Computed values

CrFe8Sc3 (R3m)
functional: r2SCAN
unscreened plasma frequency: 3.15 eV
vF,rms: 2.54 ×10⁵ m/s
electrical resistivity times electron MFP: 18.6 ×10⁻¹⁶ Ω m²
minimum unscreened plasma frequency: 3.05 eV
maximum plasma frequency: 3.19 eV
product of resistivity and electron mean free path along the most favourable axis: 17.0 ×10⁻¹⁶ Ω m²

Ga5Ti4Zn (P4/m)
functional: r2SCAN
unscreened plasma frequency: 3.21 eV
vF,rms: 3.38 ×10⁵ m/s
electrical resistivity times electron MFP: 17.8 ×10⁻¹⁶ Ω m²
minimum unscreened plasma frequency: 2.95 eV
maximum plasma frequency: 3.34 eV
product of resistivity and electron mean free path along the most favourable axis: 17.3 ×10⁻¹⁶ Ω m²

CaAuIn (P-62m)
functional: r2SCAN
unscreened plasma frequency: 4.45 eV
vF,rms: 5.80 ×10⁵ m/s
electrical resistivity times electron MFP: 16.2 ×10⁻¹⁶ Ω m²
minimum unscreened plasma frequency: 4.01 eV
maximum plasma frequency: 5.22 eV
product of resistivity and electron mean free path along the most favourable axis: 12.4 ×10⁻¹⁶ Ω m²

La2PtRh3Si4 (P-4m2)
functional: r2SCAN
unscreened plasma frequency: 3.88 eV
vF,rms: 4.43 ×10⁵ m/s
electrical resistivity times electron MFP: 15.5 ×10⁻¹⁶ Ω m²
minimum unscreened plasma frequency: 1.95 eV
maximum plasma frequency: 4.54 eV
product of resistivity and electron mean free path along the most favourable axis: 11.4 ×10⁻¹⁶ Ω m²

Ag4In9Y11 (Cmmm)
functional: r2SCAN
unscreened plasma frequency: 2.46 eV
vF,rms: 3.08 ×10⁵ m/s
electrical resistivity times electron MFP: 28.2 ×10⁻¹⁶ Ω m²
minimum unscreened plasma frequency: 1.55 eV
maximum plasma frequency: 3.51 eV
product of resistivity and electron mean free path along the most favourable axis: 14.7 ×10⁻¹⁶ Ω m²

GeLa4Ni3 (Pmm2)
functional: r2SCAN
unscreened plasma frequency: 2.26 eV
vF,rms: 2.50 ×10⁵ m/s
electrical resistivity times electron MFP: 27.1 ×10⁻¹⁶ Ω m²
minimum unscreened plasma frequency: 1.79 eV
maximum plasma frequency: 2.82 eV
product of resistivity and electron mean free path along the most favourable axis: 17.7 ×10⁻¹⁶ Ω m²

Ge2PtY2 (C2/m)
functional: r2SCAN
unscreened plasma frequency: 2.68 eV
vF,rms: 3.24 ×10⁵ m/s
electrical resistivity times electron MFP: 26.0 ×10⁻¹⁶ Ω m²
minimum unscreened plasma frequency: 2.31 eV
maximum plasma frequency: 2.92 eV
product of resistivity and electron mean free path along the most favourable axis: 22.6 ×10⁻¹⁶ Ω m²

Zr7Rh3 (P63mc)
functional: r2SCAN
unscreened plasma frequency: 1.74 eV
vF,rms: 1.56 ×10⁵ m/s
electrical resistivity times electron MFP: 28.1 ×10⁻¹⁶ Ω m²
minimum unscreened plasma frequency: 1.48 eV
maximum plasma frequency: 1.85 eV
product of resistivity and electron mean free path along the most favourable axis: 26.4 ×10⁻¹⁶ Ω m²

BaAg3Sn (Imma)
functional: r2SCAN
unscreened plasma frequency: 3.77 eV
vF,rms: 6.54 ×10⁵ m/s
electrical resistivity times electron MFP: 23.9 ×10⁻¹⁶ Ω m²
minimum unscreened plasma frequency: 3.25 eV
maximum plasma frequency: 4.62 eV
product of resistivity and electron mean free path along the most favourable axis: 16.7 ×10⁻¹⁶ Ω m²

MgNiGa6 (R-3m)
functional: r2SCAN
unscreened plasma frequency: 5.62 eV
vF,rms: 8.52 ×10⁵ m/s
electrical resistivity times electron MFP: 14.4 ×10⁻¹⁶ Ω m²
minimum unscreened plasma frequency: 5.53 eV
maximum plasma frequency: 5.66 eV
product of resistivity and electron mean free path along the most favourable axis: 14.1 ×10⁻¹⁶ Ω m²

CuNi9Pt2 (P4/mmm)
functional: r2SCAN
unscreened plasma frequency: 5.58 eV
vF,rms: 3.63 ×10⁵ m/s
electrical resistivity times electron MFP: 7.73 ×10⁻¹⁶ Ω m²
minimum unscreened plasma frequency: 5.57 eV
maximum plasma frequency: 5.58 eV
product of resistivity and electron mean free path along the most favourable axis: 7.60 ×10⁻¹⁶ Ω m²

GeRuTa (Ima2)
functional: r2SCAN
unscreened plasma frequency: 1.97 eV
vF,rms: 2.10 ×10⁵ m/s
electrical resistivity times electron MFP: 28.3 ×10⁻¹⁶ Ω m²
minimum unscreened plasma frequency: 1.45 eV
maximum plasma frequency: 2.54 eV
product of resistivity and electron mean free path along the most favourable axis: 17.4 ×10⁻¹⁶ Ω m²

Ni3Te4 (C2/m)
functional: r2SCAN
unscreened plasma frequency: 4.12 eV
vF,rms: 4.92 ×10⁵ m/s
electrical resistivity times electron MFP: 15.4 ×10⁻¹⁶ Ω m²
minimum unscreened plasma frequency: 3.76 eV
maximum plasma frequency: 4.54 eV
product of resistivity and electron mean free path along the most favourable axis: 13.1 ×10⁻¹⁶ Ω m²

BiMg (C2/m)
functional: r²SCAN+rVV10
unscreened plasma frequency: 6.48 eV
vF,rms: 12.2 ×10⁵ m/s
electrical resistivity times electron MFP: 14.6 ×10⁻¹⁶ Ω m²
minimum unscreened plasma frequency: 2.29 eV
maximum plasma frequency: 8.57 eV
product of resistivity and electron mean free path along the most favourable axis: 8.30 ×10⁻¹⁶ Ω m²

L12 Ni3Ge (Pm-3m)
functional: r2SCAN
unscreened plasma frequency: 1.91 eV
vF,rms: 1.63 ×10⁵ m/s
electrical resistivity times electron MFP: 25.3 ×10⁻¹⁶ Ω m²

CuMgPdPt (Pmmm)
functional: r2SCAN
unscreened plasma frequency: 6.45 eV
vF,rms: 8.12 ×10⁵ m/s
electrical resistivity times electron MFP: 10.3 ×10⁻¹⁶ Ω m²
minimum unscreened plasma frequency: 6.12 eV
maximum plasma frequency: 6.79 eV
product of resistivity and electron mean free path along the most favourable axis: 9.76 ×10⁻¹⁶ Ω m²